Simulation summary

O5RhSr3 (Immm) by r²SCAN → density 5.65 g/cc, decomposition energy ΔEd (compound minus competing phases) 40 meV/atom, energy of cohesion 5.14 eV/atom
P2ReRh (P21/m) by r2SCAN+rVV10 → density 10.59 g/cc, energy of cohesion 5.79 eV/atom, total density of states (TDOS) at EF 0.235 per eV per atom